First-principles data

Within rVV10+SOC, monoclinic Pt1 S8 Sn1 V2 (P2/m) is found to have a net magnetic moment μ of 0.15 μB/atom.